Simulation summary

Compound & Space group & Theory & Remark & Mean distance from the Nb site to its first shell of neighbours [Å] \\
\hline
NbSiC2 & Cm, monoclinic & DFT-LDA & - & 2.166 \\
NbAl & Cmmm, orthorhombic & r2SCAN meta-GGA & doubtful: the result may have an error that comes from the set-up or the analysis & 2.920 \\